Calculated properties

Crystal & Space group & System & Theory & Remark & Result \\
\hline
tetragonal NaBSiS$_{4}$ & I-4 & - & SevenNet-l3i5 (machine-learned potential) & - & bulk modulus 42 GPa \\
HfW2NbSi4 & Pmm2 & - & DFT-HSE06 & - & theoretical band gap 0.0 eV \\
tetragonal GaNi$_{2}$Co & P4/mmm & uniaxial strain ∥ [001]: -3% & OFR2 & - & theoretical band gap 0.0 eV \\
ScYN2 & P4mm & - & DFT-PBEsol & - & lowest optical phonon at the zone centre (negative if imaginary) 71.86 cm⁻¹ \\
monoclinic InBiNa$_{2}$Se$_{4}$ & P2/m & - & MS1 & - & formation energy -0.8 eV/atom \\
β-NaFeO2-type magnesium silicon nitride & - & +2.25% (100) biaxial strain & DFT-PBEsol & - & energy relative to the unstrained cell 11.38 meV/atom; mean in-plane stress, positive in tension 7.455 GPa \\
CaMgPd2O6 & Amm2 & - & DFT-r2SCAN & - & formation energy -1.5 eV/atom \\
orthorhombic ordered Sn$_{0.4}$Si$_{0.1}$Ge$_{0.5}$ & Imm2 & -1% (010) biaxial strain & GFN1-xTB (tight binding) & - & energy relative to the unstrained cell 1.191 meV/atom; mean in-plane stress, positive in tension -0.732 GPa \\
rhombohedral Ca$_{2}$OS & R-3m & - & r2SCAN+D3(BJ) & doubtful: it includes the strain energy of another functional's geometry & formation energy -2.8 eV/atom \\
rhombohedral Al$_{2}$InBP$_{4}$ & R3m & - & TPSSh & - & theoretical band gap 1.0 eV \\
monoclinic V$_{4}$C$_{2}$As$_{3}$P & Pm & - & rVV10 & - & formation energy -0.3 eV/atom \\
tetragonal Al$_{2}$FeMn & P4/mmm & - & DFT-HSE06 & doubtful: it relaxed to a cell whose proportions differ from the given one's by over 8% & volume 14 Å³/atom \\
trigonal W$_{4}$Ti$_{5}$ & P-3m1 & at the lattice parameters of V$_{5}$W$_{4}$ & DFT-PBEsol & - & density of states within about 0.2 eV of the Fermi level 1.317 states/eV per atom \\
tetragonal BiIn$_{2}$AgS$_{2}$ & I-4m2 & - & PET-MAD-S 1.6 (machine-learned potential) & - & shear modulus (Hill average) 12.49 GPa; Young's modulus (Hill average) 34.41 GPa; elastic constant C11 74.09 GPa; elastic constant C12 33.01 GPa; elastic constant C13 40.03 GPa; elastic constant C33 52.24 GPa \\
trigonal barium silicide & P-3m1 & -0.75% (11-20) biaxial strain & r2SCAN+SOC & - & density of states within about 0.2 eV of the Fermi level 0.290 states/eV per atom; mean Fermi velocity 5.687 10⁵ m/s; energy relative to the unstrained cell 1.027 meV/atom; mean in-plane stress, positive in tension -0.855 GPa \\
α-divanadium pentoxide & - & -0.5% (001) biaxial strain & DFT-r2SCAN & - & longest distance from O to its first shell of neighbours 2.024 Å; strain normal to the (001) plane 1.091 % \\